DFT results

Formula  Case  Method  Remark  Thermochemical threshold energy at 0 K [eV]
S-loss channel forming CoS⁻ in DEA to gaseous CoS2  -  B2GP-PLYP-D3(BJ)//ωB97X-D3(BJ)  not checked against measurements; a ground state's spin is unsure  0.82
gas-phase dissociative electron attachment e⁻ + 4-ClC6H4NH2 → C6H4Cl⁻ (SMILES Clc1cc[c]cc1) + NH2  parent molecule: 4-chloroaniline  PBE0-D3(BJ)//ωB97X-D3(BJ)  not checked against measurements  3.17